DFT-r2SCAN predicts that a C substitutional on As complexed with an As vacancy in ZB gallium arsenide (charge +2, Cs symmetry, local vibrational mode: the 3rd highest of 3, mainly a stretch of Ga-C) has a harmonic isotope shift ν(¹³C) − ν(¹²C) for substitution of the defect C atom of -18.7 1/cm.
DFT-r2SCAN predicts that an O substitutional on N complexed with H at an interstitial site in c-boron nitride (charge 0, C3v symmetry, local vibrational mode: the 2nd highest of 2, a bend or wag of H across its bond to B, 2-fold degenerate) has a harmonic frequency shift on replacing the defect's hydrogen with deuterium of -504.8 1/cm and a ratio of harmonic wavenumbers before and after replacing the H atom in the defect with deuterium of 1.362.
DFT-r2SCAN predicts that a Ta substitutional on Hf complexed with H at an interstitial site in o-hafnium oxide in Pca2$_{1}$ (charge -1, C1 symmetry, local vibrational mode: the 2nd highest of 3) has a harmonic frequency shift on replacing the defect's hydrogen with deuterium of -415.9 1/cm and a ratio of harmonic wavenumbers before and after replacing the H atom in the defect with deuterium of 1.395.
DFT-r2SCAN predicts that a N substitutional on O complexed with a Si substitutional on Y in cubic yttrium oxide in Ia$\bar{3}$ (charge +4, C1 symmetry, local vibrational mode: the 3rd highest of 6) (remark: its lab check passed, but had no case like this) has a change in harmonic wavenumber when the defect's silicon-28 atom is replaced by silicon-30 of -11.0 1/cm.
DFT-r2SCAN predicts that B on C's site next to B on Si's site in 4H-SiC in P63mc (4H polytype, charge 0, Cs symmetry, local vibrational mode: the 2nd highest of 2, mostly of atoms other than the defect's B and B, in a phonon gap) (remark: its lab check passed, but had no case like this) has a harmonic isotope shift for ¹¹B → ¹⁰B at both B atoms of the defect of 2.7 1/cm.